Calculated properties

crystal, space group, system, functional, result
MgCrF5, No. 15, -, r2SCAN+U shifted to the HSE06 gap, onset of direct absorption at 1 per μm 5.60 eV; calculated onset above band gap 0.76 eV; onset of direct absorption at 10 per μm 8.36 eV; direct absorption at 589 nm 0.00 per μm; efficiency of an ideal solar cell 0.5 μm thick by direct absorption 0.0 %
SnOF2, No. 4, 119Sn Mössbauer resonance, DFT-r2SCAN, mean isomer shift against CaSnO3 or SnO2 -0.01 mm/s
C6H8N2O6, No. 2, -, r2SCAN+rVV10, energy above hull 162 meV/atom; cohesive energy 4.82 eV/atom; density 1.72 g/cm³
Rb2PbSeS2, No. 2, -, r2SCAN+rVV10, formation energy -0.90 eV per atom
CoRh5Al4, No. 123, -, DFT-r2SCAN, log moment slope with log volume 0.13; hydrostatic bulk modulus 212 GPa
V(SO4)F, No. 2, -, r2SCAN+U, net magnetic moment 0.29 μB per atom
LaMnInSe3, P21/m, -, r2SCAN+rVV10, quadrupole coupling size (Mn) 23.5 MHz; highest NQR line (Mn) 6.82 MHz; field gradient Vzz (In) 5.63 ×10²¹ V/m²; field gradient's asymmetry (In) 0.92; quadrupole coupling size (In) 105 MHz; highest NQR line (In) 16.2 MHz
Ba2Ti3Ir4O18, No. 14, -, DFT-r2SCAN, mean electron effective mass 11.00 electron masses